DFT results

Cu2CdGeSe2S2 (P1) by r2SCAN => lowest ω_opt(Γ) (< 0 if imaginary) 59.26 cm^-1
Ta2NbV2N5 (P3m1) by AM05 => electronic DOS in a window of about ±0.2 eV centered on the Fermi energy 0.110 states/eV per atom
KNa2CdH5 (Immm) by PET-OMat-S (machine-learned potential) => volume 15.0 Å^3/atom
Ga3AlP2Bi2 (Amm2) by PBEsol => modulus of rigidity (Hill average) 28.35 GPa, VRH-averaged elastic modulus E 73.04 GPa, Hill-averaged Poisson ratio 0.288, longitudinal sound velocity v_l (polycrystalline) 4.037 km s⁻¹, speed of sound (shear waves, polycrystal) 2.203 km s⁻¹, Debye temperature from elastic constants 248.7 K
YTeI (P4/nmm) by vdW-DF-C09 => volume 30.9 Å^3/atom
YScCuNi (F-43m), at the lattice parameters of YScIrNi by PBEsol => total magnetic moment per atom 0.00 μB/atom
SrMgZnGa2 (I-4m2), at p = 3 GPa by r²SCAN+D3(BJ) => electronic DOS in a window of about ±0.2 eV centered on the Fermi energy 0.373 states/eV per atom
Zn3Ir (I4/mmm) by PBEsol => volume 13.4 Å^3/atom
InGa2AlSb2As2 (Cm), uniaxial strain ε = -3% along [001] by r2SCAN => lowest ω_opt(Γ) (< 0 if imaginary) 48.68 cm^-1
ZrTi5Ga2N2 (Amm2) by PBEsol => lowest ω_opt(Γ) (< 0 if imaginary) 134.6 cm^-1
δ′-NbN (P6_3/mmc) by rVV10 => electronic DOS in a window of about ±0.4 eV centered on the Fermi energy 0.233 states/eV per atom
InSbO4 (P21/c) by HSE06 => volume 12.2 Å^3/atom
HfTiNiW3 (R3m) by HSE06 => longitudinal sound velocity v_l (polycrystalline) 4.728 km s⁻¹, speed of sound (shear waves, polycrystal) 2.255 km s⁻¹, Debye temperature from elastic constants 296.9 K
TaS2 (R-3m), +6.75% shear strain between [11-20] and [1-100] by HSE06+D3(BJ) (remark: doubtful: the k-mesh, or the interpolation on it, may be too coarse) => electronic DOS in a window of about ±0.2 eV centered on the Fermi energy 0.390 states/eV per atom
HfSiGe2O8 (Pmmm) by vdW-DF3-opt1 => directionally averaged hole effective mass (harmonic mean) 1.785 m_e
SrFe2P2 (I4/mmm) by PBEsol => electronic DOS in a window of about ±0.4 eV centered on the Fermi energy 0.563 states/eV per atom, modulus of rigidity (Hill average) 64.42 GPa, VRH-averaged elastic modulus E 158.3 GPa, C11 241.1 GPa, C12 73.00 GPa, C13 66.33 GPa
Zr3NiO (Cmcm) by r2SCAN => lowest ω_opt(Γ) (< 0 if imaginary) 88.74 cm^-1
K2PbSTe (P2_1/m) by HISS+SOC => calculated E_gap 1.57 eV
alpha-SnS (Pnma), at 3 GPa by r²SCAN50 => calculated E_gap 2.65 eV [measured: SnS (herzenbergite, Pnma) at ambient pressure: band gap 1.1 eV (indirect)]
Ta3TiCo2 (Fmm2) by PET-OMAD-S (machine-learned potential) => highest zone-center phonon frequency of the computed cell 281.2 cm^-1, energy relative to the composition-weighted average of Ta2Co and Ti2Co in their I4/mcm forms 7.309 meV atom⁻¹
W5Mo3 (Pm) by PBEsol+SOC => electronic DOS in a window of about ±0.2 eV centered on the Fermi energy 0.456 states/eV per atom
Cs2NaZnF6 (Fm-3m), at p = 4 GPa by optPBE-vdW => volume 15.8 Å^3/atom
Na2Ga2SSe3 (C2) by SevenNet-0 (machine-learned potential) => volume 26.3 Å^3/atom
Cs2SrZnBr6 (Fm-3m) by r2SCAN => average electron effective mass 0.35 m_e